First-principles data

With r2SCAN+rVV10, we obtain for monoclinic Ge₂SiSe₄ in P2₁/c, monoclinic a vibrational free energy at 50 K of 29 meV/atom, a vibrational free energy at 100 K of 24 meV/atom, a vibrational free energy at 200 K of 0.0 meV/atom, a vibrational free energy at 298 K of -34 meV/atom, a vibrational free energy at 600 K of -182 meV/atom and a vibrational free energy at 1000 K of -436 meV/atom.